Calculations on the etch step *HfF2 + HF(g) → *HfF2-F + H (on 1 O), where F is shared with Hf (HF splitting its H-F bond; once the site has reacted with 2 HF) on clean (001) facet of m-HfO2 (lateral cell area of 1.06 nm²) with rev-vdW-DF2//r²SCAN+rVV10 (remark: not checked against measurements; a barrierless path may exist; a higher saddle may lie on the way; a lower path may exist; the product is barely a minimum; the saddle covers only a later part of the step; the saddle covers only part of the step; the saddle may be that of another motion; the surface is metastable, as it has a lower form) yield a reverse barrier of 0.01 eV.
Calculations on one Mg atom filling a monovacancy 5.2 Å beneath the Mo(111) surface with rev-vdW-DF2 yield a height of Mg above the clean surface's top atoms of -5.12 Å, a displacement of Mg from the lattice site of 0.08 Å, a distance from Mg to the nearest Mo of 2.72 Å, a Bader charge of Mg of 1.47 e and a largest displacement of a host atom of 0.07 Å.